Simulation summary

* reaction MoO(OH)Br2* + H* → MoOBr2* + H2O* on Si-terminated tetragonal MoSi2(112): r2SCAN+rVV10//rev-vdW-DF2 (remark: the same calculation in rev-vdW-DF2 missed its lab check; the surface itself rearranges; only an estimate, as no saddle converged; further bonds break past the saddle) transition-state energy relative to the separately adsorbed reactants 1.00 eV
* the gas-phase dissociative electron attachment e⁻ + CHFCl → CHF + Cl⁻: ωB97M-V//ωB97X-D3(BJ) (remark: not checked against measurements) thermodynamic threshold energy at 0 K -0.16 eV
* Ge (Fd-3m), interstitial platinum atom at an extrinsic-type stacking fault lying in the (111) plane, charge 0, relative to its lowest site in the bulk: r2SCAN (VASP) (remark: not checked against measurements) E_site at d = 0.0 Å from the fault center (next to 6 Ge) -0.021 eV, E_site at d = 1.7 Å from the fault center (next to 6 Ge) -0.170 eV, E_site at d = 4.9 Å from the fault center (next to 6 Ge) -0.164 eV, E_site at d = 11.5 Å from the fault center (next to 6 Ge) 0.006 eV
* ZB GaAs, H-B pair (H(i)–B(Ga)), charge -1, atom: B with 1 H at 1.20 Å and 3 As at 2.13 Å, part of the defect: HSE06 ΔSCF on r2SCAN geometries (remark: such values missed their lab check, which had only other elements; one k-point can split like atoms by about 0.3 eV) ΔE_B(B 1s) relative to B_Ga (q = 0) -1.28 eV
* bare NiAl(110) surface, Cl atom (in Cl5Si2; bonded to Si; one of 5 alike) of reacted Si2Cl6 (split into Cl5Si2 (on Ni) and Cl (on Al and Ni)), coverage 1.08 per nm²: r2SCAN on r2SCAN+rVV10 geometries (remark: other products may be lower) ground-state QTAIM charge of Cl -0.75 e, final-state Bader charge of Cl, including the core-hole charge -0.04 e, Bader electrons gained by the adsorbate upon core-hole creation (overestimates the charge transfer) 0.57, peak-to-peak variation of the initial-state chlorine 2p3/2 shift among like atoms 0.36 eV
* gaseous GaH(NMe3)⁺, doublet, cation of: hydrido(trimethylamine)gallium: ωB97X-D3(BJ) Hirshfeld charge on Ga 0.54 e, Hirshfeld (stockholder) charge of the terminal H directly attached to the central Ga -0.06 e, Hirshfeld charge on the trimethylamine ligand 0.52 e, integrated spin density on the Ga atom (Hirshfeld partitioning) 0.72, Hirshfeld spin density on the terminal H of the central Ga atom 0.17, Hirshfeld spin population on the trimethylamine ligand 0.11
* isolated Au atom on a single MoS2 layer: PBEsol (remark: the same calculation in r2SCAN+rVV10 missed its lab check on metal adatoms) adatom adsorption energy E_ads (gas-phase atom as zero, negative if bound) -1.015 eV
* 4H-SiC, F-B pair (FC–BC), 4H polytype, charge +1, spin 1/2, on the quasi-cubic site of C and the quasi-cubic site of C, about C1 symmetry, nucleus: Si with 3 C at 1.89 to 1.90 Å and 1 B at 1.96 Å, 6.32 Å from the atom with the most spin: HSE06 (remark: this charge is never the stable one) net spin within the atom's Voronoi cell 0.012 electrons, s-orbital spin population in the atom's PAW sphere 0.003 electrons, local p-channel spin population (PAW-sphere projection) 0.004 electrons, d-orbital spin population in the atom's PAW sphere 0.001 electrons
* HfZrO4 (Pc), F on O's site, an ordered alloy, in its lowest form at each charge: HSE06 (remark: the supercell may bias an open shell's anisotropy; not checked against measurements) ΔE^f (q = 0, hydrostatic, ΔV/V_0 = -1.5%) 61 meV, ΔE^f (q = 0, hydrostatic, ΔV/V_0 = +1.5%) -57 meV, formation energy at +2% (001) biaxial strain relative to the unstrained crystal, q = 0 -53 meV, strain-induced shift in formation energy for charge state q = 0, uniaxial stress along [100], ε = -1% -5 meV, strain-induced shift in formation energy for charge state q = 0, uniaxial stress along [100], ε = +1% 6 meV
* isolated neutral Ne–Cu atom pair, lowest electronic state found, relative to the separate atoms: scalar-relativistic Hartree-Fock (remark: not checked against measurements) interaction energy ΔE_int at 0.45 Å 771.1 eV, interaction energy ΔE_int at 0.5 Å 559.8 eV, interaction energy ΔE_int at 0.6 Å 315.8 eV, interaction energy ΔE_int at 0.7 Å 190.2 eV, interaction energy ΔE_int at 0.8 Å 118.7 eV, interaction energy ΔE_int at 0.9 Å 73.89 eV
* gas-phase silylation reaction BBr3 + SiH4 → BBr2SiH3 + HBr: transition-state theory with Eckart tunneling on ωB97M-V//ωB97X-D3(BJ) (remark: not checked against measurements) log10 of the ratio of reaction rate to collision rate at 100 °C in the high-pressure limit -25.4, log10 of the ratio of reaction rate to collision rate at 200 °C in the high-pressure limit -20.7, log10 of the ratio of reaction rate to collision rate at 300 °C in the high-pressure limit -17.7, log10 of the ratio of reaction rate to collision rate at 400 °C in the high-pressure limit -15.5
* pristine C54 TiSi2(001), C atom (bonded to 3 H and C) of intact adsorbed BuSH, coverage 0.64 per nm²: RPBE ΔSCF on r2SCAN+rVV10 geometries (remark: not checked against measurements; the thin slab distorts; the surface is metastable, as it has a lower form) core-level C 1s binding-energy shift (relative to C bonded to 3 H and C in gaseous BuSH, after adding the adsorbate-free surface's work function) -1.53 eV
* Si2Cl6 on Si(100)-(2×1) where every dimer carries one OH on one atom and one H on the other, the OH always on the same side of the row, coverage 0.85 per nm², intact: r2SCAN+rVV10 sum of the net atomic Bader charges over the adsorbate -0.02 e, vacuum-level change caused by the adsorbate 0.27 eV
* Ga-Zn-O in the amorphous phase (Ga:Zn at. ratio 1:2), O atom (bonded to 1 Ga and 2 Zn; 2.82 Å from the defect) at interstitial H (charge +1; as a hydroxyl; nearest metals Zn at 2.5 Å, Zn at 2.7 Å, Zn at 2.8 Å, Ga at 2.8 Å and Ga at 3.1 Å): HSE06 on r2SCAN geometries (remark: such values missed their lab check; a learned potential made the glass; includes a lasting rearrangement of the glass) oxygen-17 quadrupolar coupling C_Q 5.30 MHz
* NH2/H-terminated AlN(10-10), with one NH2 per surface Al and one H per surface N, reaction N-AlMeCl* + NH3 → N-AlCl(NH2)* + CH4 (co-reactant's ligand exchange; following N-H* + AlMe2Cl → N-AlMeCl* + CH4; the grafted Al is bonded to one N and one NH2 of the surface), 0.93 nm² cell: transition-state theory on HSE06-D3(BJ)//r2SCAN+rVV10 (remark: r2SCAN+rVV10 missed its lab check on barriers) log10 of the rate constant in s⁻¹ from the adsorbed state at 300 °C -0.4, log10 of the rate constant in s⁻¹ from the adsorbed state at 400 °C 1.6
* Au6/Ru(0001), lowest form found, unreacted with the surface: PBEsol (remark: the same calculation in r2SCAN+rVV10 missed its lab check; a larger cell may hold a lower, longer shape) energy gain per atom on clustering of isolated adatoms (positive if clustering is favourable) 0.19 eV, detachment energy of one atom to an isolated adatom 0.30 eV, energy per atom relative to the bulk metal -0.14 eV, cluster binding energy per atom with respect to atoms in vacuum (> 0 if bound) 3.87 eV, energy required to break up into separate 4- and 2-atom clusters on the surface 0.50 eV, energy required to break up into separate 3- and 3-atom clusters on the surface 0.43 eV
* aluminum and tantalum co-doped ZrO2, antipolar orthorhombic phase (Pbca), at 6.25% and 6.25% of cation sites, respectively, stress-free, one quasi-random Zr28Al2Ta2O64 cell: LDA (remark: not checked against measurements) pseudocubic short-axis length 4.952 Å, median of the three pseudocubic lattice parameters 5.003 Å, longest edge of the pseudocubic cell 5.178 Å
* Si0.5Ge0.5(100) with Si–OH and Ge–H on every dimer, alternating sides along the dimer row, Cl atom (bonded to Mo; one of 2 alike) of intact adsorbed MoO2Cl2, coverage 0.82 per nm²: r2SCAN ΔSCF on r2SCAN+rVV10 geometries (remark: not checked against measurements; one random arrangement of the alloy; at best metastable, as a reacted form is lower; less sure, as electrons probably drifted into a level that the hole pulls down) ΔBE(Cl 2p3/2) vs. Cl bonded to Mo in MoO2Cl2(g) -2.58 eV, final-state contribution to the Cl 2p3/2 core-level shift relative to Cl bonded to Mo in gas-phase MoO2Cl2 -1.72 eV
* β-Si3N4(0001) with 6.0 NH2 and 6.0 NH per nm², C atom (in C5H7O2, which has no bond to the surface; bonded to H and 2 C) of reacted acetylacetone (enol) (split into C5H7O2 (with no bond to the surface) and H (on N)), coverage 0.67 per nm²: HSE06 ΔSCF on r2SCAN+rVV10 geometries (remark: its lab check passed, but had no case like this; other products may be lower) C 1s core-level binding energy (CLBE, from the surface's pre-adsorption vacuum level, aligned to one measured peak) 287.62 eV
* ZrO2:La,F (P21/c monoclinic) with 6.25% cation-site La and 3.12% anion-site F, stress-free, one quasi-random Zr30La2O62F2 cell: r2SCAN (remark: not checked against measurements) pseudocubic short-axis length 5.203 Å, median of the three pseudocubic lattice parameters 5.261 Å, longest edge of the pseudocubic cell 5.365 Å
* amorphous SiO2 surface with an OH density of 4.1 nm⁻², reaction O-H* + Hf(NEtMe)4 → O-Hf(NEtMe)3* + HNEtMe (Hf(NEtMe)4 = tetrakis(ethylmethylamido)hafnium) at a full inhibitor layer of trimethoxy(propyl)silane (bound by Si(nPr)(OMe)3 + H* → SiC5H13O2* + CH4O; 2.8 per nm²), less one molecule per cell,, 1.45 nm² cell: HSE06-D3(BJ)//r2SCAN+rVV10 (remark: not checked against measurements; one patch of a glass that a learned potential made; the slab has a lower form) reaction energy to the adsorbed products, relative to the separated reactants -1.36 eV, ΔE, separated reactants → separated products -0.69 eV
* SiF on Ir(111), 1.03 nm² cell: optB88-vdW//rev-vdW-DF2 (remark: the surface itself rearranges; at best metastable in rev-vdW-DF2; a forced packing, past saturation) mean energy of formation per adspecies at a surface density of 15.5 nm⁻², relative to HF(g), SiH4(g) and H2(g) -1.62 eV
* TiO2:Si (rutile, 1 Si_Ti in 8 f.u.), (110) film clamped to the lattice of IrO2, space group Cm, the ideal rutile cell's axes a ≤ b, single domain at 0 K and fixed strain: r2SCAN+rVV10 with PBEsol's Born charges and ε∞ (remark: this method missed its lab check; for one orientation of the dopants; the cell is polar, so this may be a frozen ferroelectric's response; r2SCAN+rVV10 missed a lab check of how strain shifts anatase's soft mode; undoped rutile TiO2 comes out much too soft) out-of-plane induced polarization at 1 MV/cm (softer sense) 5.40 μC/cm2, volumetric energy storage density (ESD) at 1 MV/cm across the film thickness in the softer bias polarity 2.67 J/cm³
* monoclinic HfO2, N-C pair (NO–CO), charge 0, spin 1/2, on the O site with 4 Hf at a mean 2.20 Å and the O site with 3 Hf at a mean 2.08 Å, about C1 symmetry, nucleus: C with 1 N at 1.46 Å and 3 Hf at 2.14 to 2.31 Å, part of the defect and with the most spin: HSE06 (remark: this charge is never the stable one) ¹³C hyperfine A-tensor eigenvalue closest to zero 4.64 MHz, ¹³C hyperfine principal value A_2 (intermediate in magnitude) 8.44 MHz, A(¹³C) principal value (largest in magnitude) 161 MHz, core-polarization correction to the ¹³C Fermi-contact hyperfine coupling -58.8 MHz